A neutral B interstitial in Pd4Ga3Ge in R3 (32-atom cell) was studied in DFT (r2SCAN), where its D(E) averaged from about 0.4 eV below to about 0.4 eV above EF equals 0.281 states/eV per atom.